First-principles data

Task: estimate the r2SCAN+rVV10 result for baddeleyite-type (P21/c) HfO2 with 1.56% of O sites left empty and no charge compensation of the vacancies (clamped to the polar phase's (001) plane at 0% biaxial strain, in its own lowest orientation, Hf32O63 cell).
Answer: mean BEC of Hf 5.10 e and mean BEC of O -2.59 e

Q: What does r2SCAN+rVV10 give for the monoclinic polymorph of HfO2 (space group P21/c) (clamped to the polar phase's (011) plane at 0% biaxial strain, in its own lowest orientation)?
A: The mean BEC of Hf is 5.18 e and the mean BEC of O is -2.59 e.

Task: estimate the r2SCAN+rVV10 result for Pca2₁ Hf0.5Zr0.5O2 ((001) film at -1% biaxial strain, one quasi-random Hf16Zr16O64 cell).
Answer: mean BEC of Hf 5.25 e, mean BEC of Zr 5.34 e and mean BEC of O -2.65 e

Q: What does r2SCAN+rVV10 give for sub-stoichiometric tetragonal HfO2 (P42/nmc) with 3.12% uncompensated vacancies on O sites (stress-free, Hf32O62 cell)?
A: The mean BEC of Hf is 5.20 e and the mean BEC of O is -2.68 e.

Task: estimate the r2SCAN+rVV10 result for baddeleyite-type (P21/c) Hf0.75Zr0.25O2 with 4.69% of O sites left empty and no charge compensation of the vacancies (stress-free, one quasi-random Hf24Zr8O61 cell).
Answer: mean BEC of Hf 5.23 e, mean BEC of Zr 4.51 e and mean BEC of O -2.65 e

Task: estimate the r2SCAN+rVV10 result for Al0.75Sc0.25N (wurtzite), Ca content 2.08% and Hf content 2.08% of cation sites (stress-free, one quasi-random Al34Sc12HfCaN48 cell).
Answer: mean Born effective charge of Hf, ⊥ c 3.68 e, mean Z*_33 of Hf (3 ∥ c) 4.25 e, mean Born effective charge of N, ⊥ c -2.72 e and mean Z*_33 of N (3 ∥ c) -2.88 e

Task: estimate the r2SCAN+rVV10 result for sub-stoichiometric tetragonal Hf0.5Zr0.5O2 (P42/nmc) with 1.56% uncompensated vacancies on O sites (clamped to the polar phase's (111) plane at 0% biaxial strain, in its own lowest orientation, one quasi-random Hf16Zr16O63 cell).
Answer: mean BEC of Hf 5.36 e, mean BEC of Zr 5.27 e and mean BEC of O -2.70 e

Task: estimate the r2SCAN+rVV10 result for sub-stoichiometric tetragonal Hf0.75Zr0.25O2 (P42/nmc) with 1.56% uncompensated vacancies on O sites (stress-free, one quasi-random Hf24Zr8O63 cell).
Answer: mean BEC of Hf 5.34 e, mean BEC of Zr 5.09 e and mean BEC of O -2.68 e

Q: What does r2SCAN+rVV10 give for monoclinic (P21/c) HfO2 with N on 1.56% of the anion sites and F on 1.56% of the anion sites (stress-free, Hf32O62NF cell)?
A: The mean BEC of Hf is 5.12 e, the mean BEC of O is -2.57 e, the mean BEC of N is -3.12 e and the mean BEC of F is -1.60 e.

Task: estimate the r2SCAN+rVV10 result for polar orthorhombic (Pca21) Hf0.75Zr0.25O2 with uncompensated vacancies on 6.25% of the O sites (stress-free, one quasi-random Hf24Zr8O60 cell).
Answer: mean BEC of Hf 5.24 e, mean BEC of Zr 4.67 e and mean BEC of O -2.72 e

Task: estimate the r2SCAN+rVV10 result for polar o-phase (Pca21) Hf0.5Zr0.5O2 containing uncompensated O vacancies at a site concentration of 3.12% ((111) film at -2% biaxial strain, one quasi-random Hf16Zr16O62 cell).
Answer: mean BEC of Hf 5.29 e, mean BEC of Zr 5.12 e and mean BEC of O -2.69 e

Task: estimate the r2SCAN+rVV10 result for HfO2:N in the monoclinic P21/c phase, N on 6.25% of the anion sublattice, compensating V_O on 3.12% of sites (stress-free, Hf32O58N4 cell).
Answer: mean BEC of Hf 5.06 e, mean BEC of O -2.58 e and mean BEC of N -3.11 e

Q: What does r2SCAN+rVV10 give for polar o-phase (Pca21) Hf0.25Zr0.75O2 containing uncompensated O vacancies at a site concentration of 6.25% (stress-free, one quasi-random Zr24Hf8O60 cell)?
A: The mean BEC of Hf is 5.49 e, the mean BEC of Zr is 5.05 e and the mean BEC of O is -2.75 e.

Task: estimate the r2SCAN+rVV10 result for N-doped tetragonal (P42/nmc) HfO2 with N on 3.12% of anion sites and charge-compensating O vacancies on 1.56% of O sites (clamped to the polar phase's (111) plane at 0% biaxial strain, in its own lowest orientation, Hf32O61N2 cell) (remark: the tetragonal cell is distorted, and is tetragonal only on average).
Answer: mean BEC of Hf 5.21 e, mean BEC of O -2.63 e and mean BEC of N -3.19 e

Q: What does r2SCAN+rVV10 give for tetragonal (P42/nmc) Hf0.5Zr0.5O2 with uncompensated vacancies on 6.25% of the O sites (stress-free, one quasi-random Hf16Zr16O60 cell)?
A: The mean BEC of Hf is 5.48 e, the mean BEC of Zr is 4.86 e and the mean BEC of O is -2.76 e.